Computed values

Task: estimate the transition-state theory on r2SCAN+rVV10 result for the reaction O-H* + HfBr4 → O-HfBr3* + HBr (first ligand exchange) on α-cristobalite SiO2(101) with single silanols (one OH per surface Si) at 4.9 per nm² (1.63 nm² simulation cell) (remark: this method missed its lab check on barriers; a lower path may exist).
Answer: log₁₀ of the rate of crossing the barrier from the gas, per free site, in s⁻¹, at p = 1 Torr and T = 200 °C 3.7, log₁₀ of the rate of crossing the barrier from the gas, per free site, in s⁻¹, at p = 1 Torr and T = 300 °C 3.0, log₁₀ of the rate of crossing the barrier from the gas, per free site, in s⁻¹, at p = 1 Torr and T = 400 °C 2.5, log10(k/s⁻¹) from the adsorbed state at 100 °C 4.2, log10(k/s⁻¹) from the adsorbed state at 200 °C 6.0 and log10(k/s⁻¹) from the adsorbed state at 300 °C 7.2

Q: What does transition-state theory on r2SCAN+rVV10 give for the reaction Si-H* + MoO2Cl2 → Si-MoO2Cl* + HCl (ligand exchange on a hydrogen-ended surface) on Si(111):H with one H bonded to each outermost Si (1.15 nm² simulation cell) (remark: not checked against measurements)?
A: The log₁₀ of the rate of crossing the barrier from the gas, per free site, in s⁻¹, at p = 1 Torr and T = 100 °C is -14.5, the log₁₀ of the rate of crossing the barrier from the gas, per free site, in s⁻¹, at p = 1 Torr and T = 200 °C is -11.2, the log₁₀ of the rate of crossing the barrier from the gas, per free site, in s⁻¹, at p = 1 Torr and T = 300 °C is -9.0, the log₁₀ of the rate of crossing the barrier from the gas, per free site, in s⁻¹, at p = 1 Torr and T = 400 °C is -7.4, the log10(k/s⁻¹) from the adsorbed state at 100 °C is -6.2 and the log10(k/s⁻¹) from the adsorbed state at 200 °C is -2.3.

Q: What does transition-state theory on r2SCAN+rVV10 give for the reaction Ge-H* + MoO2Cl2 → Ge-Cl* + MoHO2Cl (ligand's swap with surface hydrogen) on germanium (100)-(2×1) surface, dimer dangling bonds each saturated by one H (1.28 nm² simulation cell) (remark: not checked against measurements; the products lie above the transition state)?
A: The log₁₀ of the rate of crossing the barrier from the gas, per free site, in s⁻¹, at p = 1 Torr and T = 100 °C is -5.6, the log₁₀ of the rate of crossing the barrier from the gas, per free site, in s⁻¹, at p = 1 Torr and T = 200 °C is -4.3, the log₁₀ of the rate of crossing the barrier from the gas, per free site, in s⁻¹, at p = 1 Torr and T = 300 °C is -3.4, the log₁₀ of the rate of crossing the barrier from the gas, per free site, in s⁻¹, at p = 1 Torr and T = 400 °C is -2.7, the log10(k/s⁻¹) from the adsorbed state at 100 °C is 0.5 and the log10(k/s⁻¹) from the adsorbed state at 200 °C is 3.0.

Q: What does transition-state theory on RPBE//r2SCAN+rVV10 give for the reaction Ge2H6(g) → Ge2H5* + H* (dissociative adsorption) at the two atoms of one dimer (bare Ge and bare Ge) on clean Si(001) 2×1 (2.36 nm² simulation cell) (remark: r2SCAN+rVV10 missed its lab check on barriers; a barrierless path may exist)?
A: The log₁₀ of the rate of crossing the barrier from the gas, per free site, in s⁻¹, at p = 1 Torr and T = 400 °C is -4.0, the log₁₀ of the rate of crossing the barrier from the gas, per free site, in s⁻¹, at p = 1 Torr and T = 600 °C is -2.8, the log₁₀ of the rate of crossing the barrier from the gas, per free site, in s⁻¹, at p = 1 Torr and T = 800 °C is -2.0 and the log₁₀ of the rate of crossing the barrier from the gas, per free site, in s⁻¹, at p = 1 Torr and T = 1000 °C is -1.4.

Q: What does transition-state theory on rev-vdW-DF2//r2SCAN+rVV10 give for the reaction GeH4(g) → GeH3* + H* (dissociative adsorption; GeH3 goes to the C atom and H to the Si atom) at an atom of a step's edge and a top atom bonded to it (bare C and bare Si) on H-covered 4H-SiC(0001) with bilayer steps, apart from the reacting sites (2.62 nm² simulation cell) (remark: r2SCAN+rVV10 missed its lab check on barriers)?
A: The log₁₀ of the rate of crossing the barrier from the gas, per free site, in s⁻¹, at p = 1 Torr and T = 1100 °C is 2.8, the log₁₀ of the rate of crossing the barrier from the gas, per free site, in s⁻¹, at p = 1 Torr and T = 1350 °C is 2.9, the log₁₀ of the rate of crossing the barrier from the gas, per free site, in s⁻¹, at p = 1 Torr and T = 1600 °C is 2.9 and the log10(k/s⁻¹) from the adsorbed state at 1100 °C is 10.7.

Q: What does transition-state theory on r2SCAN+rVV10 give for the reaction SiH3CH3(g) → SiH2CH3* + H* (dissociative adsorption) at the two atoms of one dimer (bare Si and bare Si) on clean Si(001)-(2×1) with one Sb substituted at the closest like top-layer site that is not bonded to the reaction site (2.36 nm² simulation cell) (remark: this method missed its lab check on barriers)?
A: The log₁₀ of the rate of crossing the barrier from the gas, per free site, in s⁻¹, at p = 1 Torr and T = 400 °C is 3.2, the log₁₀ of the rate of crossing the barrier from the gas, per free site, in s⁻¹, at p = 1 Torr and T = 600 °C is 2.9, the log₁₀ of the rate of crossing the barrier from the gas, per free site, in s⁻¹, at p = 1 Torr and T = 800 °C is 2.7, the log₁₀ of the rate of crossing the barrier from the gas, per free site, in s⁻¹, at p = 1 Torr and T = 1000 °C is 2.6, the log10(k/s⁻¹) from the adsorbed state at 400 °C is 10.1 and the log10(k/s⁻¹) from the adsorbed state at 600 °C is 10.5.

Task: estimate the transition-state theory on HSE06-D3(BJ)//r2SCAN+rVV10 result for the reaction N-AlMe(OiPr)* + NH3 → N-Al(NH2)(OiPr)* + CH4 (co-reactant's ligand exchange; following N-H* + AlMe2(OiPr) → N-AlMe(OiPr)* + CH4; the grafted Al is bonded to one N and one NH2 of the surface) on AlN(10-10) with NH2 on every surface Al and H on every surface N, one per atom (0.93 nm² simulation cell) (remark: r2SCAN+rVV10 missed its lab check on barriers; a lower path may exist).
Answer: log₁₀ of the rate of crossing the barrier from the gas, per free site, in s⁻¹, at p = 1 Torr and T = 100 °C -20.6, log₁₀ of the rate of crossing the barrier from the gas, per free site, in s⁻¹, at p = 1 Torr and T = 200 °C -15.5, log₁₀ of the rate of crossing the barrier from the gas, per free site, in s⁻¹, at p = 1 Torr and T = 300 °C -12.1, log₁₀ of the rate of crossing the barrier from the gas, per free site, in s⁻¹, at p = 1 Torr and T = 400 °C -9.8, log10(k/s⁻¹) from the adsorbed state at 100 °C -15.5 and log10(k/s⁻¹) from the adsorbed state at 200 °C -9.4

Task: estimate the transition-state theory on rev-vdW-DF2//r2SCAN+rVV10 result for the ligand transfer F* + SiCl4 → Cl* + SiFCl3, which hands Cl to a top Hf atom (originally bonded to 6 F) on HfF4(100) (1.52 nm² cell) (remark: r2SCAN+rVV10 missed its lab check on barriers).
Answer: log10 of the rate per vacant site in s⁻¹ for barrier crossing from the gas phase, 1 Torr and 150 °C -5.5, log10 of the rate per vacant site in s⁻¹ for barrier crossing from the gas phase, 1 Torr and 250 °C -4.4, log10 of the rate per vacant site in s⁻¹ for barrier crossing from the gas phase, 1 Torr and 350 °C -3.6, log10(k/s⁻¹) from the adsorbed state at 150 °C 2.3, log10(k/s⁻¹) from the adsorbed state at 250 °C 4.1 and log10(k/s⁻¹) from the adsorbed state at 350 °C 5.3

Q: What does transition-state theory on r2SCAN+rVV10 give for the reaction O-AlMeCl* + H2O → O-AlCl(OH)* + CH4 (co-reactant's ligand exchange; following O-H* + AlMe2Cl → O-AlMeCl* + CH4; the grafted Al is bonded to one O and two OH of the surface) on hydroxyl-covered α-Al2O3(0001) surface bearing 15.3 bridging OH groups nm⁻² (1.37 nm² simulation cell) (remark: this method missed its lab check on barriers)?
A: The log₁₀ of the rate of crossing the barrier from the gas, per free site, in s⁻¹, at p = 1 Torr and T = 100 °C is 2.4, the log₁₀ of the rate of crossing the barrier from the gas, per free site, in s⁻¹, at p = 1 Torr and T = 200 °C is 2.3, the log₁₀ of the rate of crossing the barrier from the gas, per free site, in s⁻¹, at p = 1 Torr and T = 300 °C is 2.2, the log₁₀ of the rate of crossing the barrier from the gas, per free site, in s⁻¹, at p = 1 Torr and T = 400 °C is 2.2, the log10(k/s⁻¹) from the adsorbed state at 100 °C is 4.6 and the log10(k/s⁻¹) from the adsorbed state at 200 °C is 6.1.

Q: What does transition-state theory on r2SCAN+rVV10 give for the reaction SiHCl3(g) → SiHCl2* + Cl* (dissociative adsorption; SiHCl2 goes to the Sn atom and Cl to the Si atom) at the two atoms of one dimer (bare Si and bare Sn) on Si(001)-(2×1):H surface, apart from the reacting sites (2.36 nm² simulation cell) (remark: this method missed its lab check on barriers)?
A: The log₁₀ of the rate of crossing the barrier from the gas, per free site, in s⁻¹, at p = 1 Torr and T = 400 °C is 0.2, the log₁₀ of the rate of crossing the barrier from the gas, per free site, in s⁻¹, at p = 1 Torr and T = 600 °C is 0.5, the log₁₀ of the rate of crossing the barrier from the gas, per free site, in s⁻¹, at p = 1 Torr and T = 800 °C is 0.7, the log₁₀ of the rate of crossing the barrier from the gas, per free site, in s⁻¹, at p = 1 Torr and T = 1000 °C is 0.8, the log10(k/s⁻¹) from the adsorbed state at 400 °C is 8.5 and the log10(k/s⁻¹) from the adsorbed state at 600 °C is 9.3.

Task: estimate the transition-state theory on RPBE//r2SCAN+rVV10 result for the reaction Ga(CH3)3(g) → Ga(CH3)2* + CH3* (dissociative adsorption) at the two atoms of one dimer (bare As and bare As) on clean β2(2×4) reconstruction of GaAs(001) (dimer of the uppermost layer, lateral cell area of 2.55 nm²) (remark: r2SCAN+rVV10 missed its lab check on barriers; a barrierless path may exist).
Answer: log₁₀ of the rate of crossing the barrier from the gas, per free site, in s⁻¹, at p = 1 Torr and T = 400 °C -11.7, log₁₀ of the rate of crossing the barrier from the gas, per free site, in s⁻¹, at p = 1 Torr and T = 550 °C -9.4 and log₁₀ of the rate of crossing the barrier from the gas, per free site, in s⁻¹, at p = 1 Torr and T = 700 °C -7.7

Task: estimate the transition-state theory on r2SCAN+rVV10 result for the etch step (*N)2(*NH)SiCl + HF(g) → (*N)2SiClF···*NH2 (HF adding across the Si-N back bond (to *NH)) on β-Si3N4(0001) surface with 6.0 NH2 groups and 6.0 NH groups per nm² (lateral cell size: 1.50 nm²) (remark: this method missed its lab check on barriers).
Answer: base-10 logarithm of the reaction rate in s⁻¹ per unoccupied site, starting from the gaseous reactant at 1 Torr and 250 °C -5.4, base-10 logarithm of the reaction rate in s⁻¹ per unoccupied site, starting from the gaseous reactant at 1 Torr and 600 °C -2.3, log10(k/s⁻¹) for barrier crossing from the adsorbed state at 25 °C -13.6, log10(k/s⁻¹) for barrier crossing from the adsorbed state at 250 °C -2.5 and log10(k/s⁻¹) for barrier crossing from the adsorbed state at 600 °C 3.5